NaRb3F4 (space group #139) was studied in r2SCAN meta-GGA, where its energy above hull equals 67 meV/atom, its cohesive energy equals 3.68 eV/atom and its density equals 3.65 g/cm³.
Within r2SCAN meta-GGA, PtIr4Nb5 (space group #123) is found to have a formation energy of -0.62 eV/atom.
ZnNi2Ge (space group #123) was studied in r2SCAN meta-GGA, where its resistivity times mean free path along worst axis equals 8.18 ×10⁻¹⁶ Ω m².
Ca2Rb2O3 (space group #14) was studied in HSE06 hybrid DFT, where its theoretical band gap equals 3.88 eV.
Within r²SCAN+rVV10, C8H7N9O8 (space group #2) is found to have a volume of 10.1 Å³/atom.
Rh2In2O7 (space group #227) was studied in r2SCAN meta-GGA, where its volume equals 11.2 Å³/atom.
Within r²SCAN+rVV10, MgCs2Se2 (space group #72) is found to have a distance to the next valence band of 0.22 eV.
Sn2TiKCl8 (space group #10) was studied in r²SCAN+U+rVV10, where its electron mass (at 5° from [10−1]) equals 1.5 m_e, its electron mass (at 3° from [101]) equals 3.3 m_e and its electron mass (along b) equals 3.5 m_e.